Calculated properties

crystal; case; functional; remark; electronic energy of the singlet relative to the triplet [eV]
gaseous TaBr4⁻; triplet, anion of: tantalum tetrabromide; ωB97M-V//ωB97X-D3(BJ); the singlet is spin-contaminated, so the true gap is probably about twice this; 0.27
gaseous RhOCl; name: chlorooxorhodium; PBE0-D3(BJ)//ωB97X-D3(BJ); the singlet is spin-contaminated, so the true gap is probably about twice this; 0.23
gaseous IrCl2⁻; triplet, anion of: iridium dichloride; ωB97M-V//ωB97X-D3(BJ); the singlet is spin-contaminated, so the true gap is probably about twice this; 0.40
gaseous ZrMe(OMe); name: methoxo(methyl)zirconium; ωB97M-V//ωB97X-D3(BJ); "the singlet is spin-contaminated, so the true gap may differ much; a ground state's spin is unsure"; -0.04
gaseous WOI2; name: diiodooxotungsten; PBE0-D3(BJ)//ωB97X-D3(BJ); the singlet is spin-contaminated, so the true gap may differ much; 0.23
gaseous SiF(NH3)⁻; triplet, in loosely held pieces, anion of: amminefluorosilicon; r²SCAN-D4//ωB97X-D3(BJ); the singlet is spin-contaminated, so the true gap is probably about twice this; 0.18
gaseous Rh(chd)⁻; triplet, anion of: (1,3-cyclohexadiene)rhodium; ωB97M-V//ωB97X-D3(BJ); the singlet is spin-contaminated, so the true gap is probably about twice this; 0.15
gaseous Ru(O2CH)⁺; triplet, cation of: (formato)ruthenium; PBE0-D3(BJ)//ωB97X-D3(BJ); the singlet is spin-contaminated, so the true gap is probably about twice this; 0.38
gaseous Zr(NMe2)⁻; triplet, anion of: (dimethylamido)zirconium; r²SCAN-D4//ωB97X-D3(BJ); the singlet is spin-contaminated, so the true gap is probably about twice this; 0.20
gaseous ZrH2F⁻; triplet, anion of: fluorodihydridozirconium; ωB97M-V//ωB97X-D3(BJ); "the singlet is spin-contaminated, so the true gap may differ much; a ground state's spin is unsure"; 0.00
gaseous WMe3⁺; triplet, cation of: trimethyltungsten; PBE0-D3(BJ)//ωB97X-D3(BJ); "the singlet is spin-contaminated, so the true gap may differ much; a ground state's spin is unsure"; 0.19
gaseous IrF3Cl⁻; triplet, anion of: chlorotrifluoroiridium; B2GP-PLYP-D3(BJ)//ωB97X-D3(BJ); the singlet is spin-contaminated, so the true gap is probably about twice this; 0.40
gaseous W(OH)3⁻; triplet, anion of: trihydroxotungsten; B2GP-PLYP-D3(BJ)//ωB97X-D3(BJ); "the singlet is spin-contaminated, so the true gap is probably about twice this; spin-contaminated"; 0.30
gaseous Ir(O)H; name: hydridooxoiridium; ωB97M-V//ωB97X-D3(BJ); the singlet is spin-contaminated, so the true gap may differ much; 0.17
gaseous RhFCl⁻; triplet, anion of: chlorofluororhodium; B2GP-PLYP-D3(BJ)//ωB97X-D3(BJ); the singlet is spin-contaminated, so the true gap is probably about twice this; 0.50
gaseous PtOCl2; name: dichlorooxoplatinum; ωB97M-V//ωB97X-D3(BJ); "the singlet is spin-contaminated, so the true gap may differ much; a ground state's spin is unsure"; 0.10